Calculated properties

At the r2SCAN+rVV10 level, NH4MoCl4 in No. 5 shows a site magnetic moment (max.) of 1.67 μ_B and a μ_0M of 0.00 T.
At the r2SCAN+U level, βII-lithium iron silicate shows a site magnetic moment (max.) of 3.34 μ_B, a μ_0M of 0.00 T and a ferromagnetic stabilization energy relative to the lowest competing magnetic order of -4 meV per magnetic atom.